At the HSE06 on r2SCAN geometries level, a Zn atom (neighbours O at 1.93, 1.98, 2.05 and 2.20 Å; nearest metal Ga at 2.78 Å; 1.87 Å from the defect) at an O vacancy (charge +1; the missing O was bonded to 1 In, 1 Ga and 2 Zn; nearest metals Zn at 1.9 Å, Ga at 2.0 Å, In at 2.5 Å, Zn at 2.9 Å and Ga at 3.7 Å) in a-InGaZnO4 (cooling rate 3 K/ps) (remark: a learned potential made the glass; this form is never the stable one in HSE06) shows an integrated s spin density within the atom's PAW sphere of 0.010 electrons, a p spin population ρp inside the atom's PAW sphere of 0.015 electrons and a local d spin magnetization in the PAW sphere of 0.020 electrons.